Task: estimate the r2SCAN result for Zn substituting for Sn in Cu3Sn (P63/mmc) (1 in 6) (remark: doubtful).
Answer: energy of substitution -0.14 eV

Q: What does PBEsol give for a neutral carbon vacancy (next to 6 Hf) in rhombohedral Hf2Zr2C3N (R3m) (32-atom supercell, elemental reference states)?
A: The ΔE_f is 1.93 eV.